compound, case, method, remark, electron potential energy in vacuum outside the positive polar surface minus that outside the negative one [eV]
Pca2_1 HfO2 (111) slab in vacuum (5 cation layers), "polar axis c, with 6 H2O taken up on each face per 45 Å² cell", LDA on r2SCAN+rVV10 geometries, not checked against measurements; some molecules are loosely bound and turn easily; sensitive to the arrangement of H, -2.81
Pca2_1 ZrO2 (001) slab in vacuum (3 cation layers), "polar axis c, with 1 × (OH⁻ added on the positive face and H⁺ added on the negative face) per 27 Å² cell", PBEsol on r2SCAN+rVV10 geometries, not checked against measurements; sensitive to the arrangement of H, -0.19
Pca2_1 Hf0.5Zr0.5O2 (001) slab in vacuum (4 cation layers), "polar axis c, Hf and Zr in alternate planes, with 1 × (OH⁻ added on the positive face and H⁺ added on the negative face) per 26 Å² cell", PBEsol on r2SCAN+rVV10 geometries, not checked against measurements; sensitive to the arrangement of H, 0.09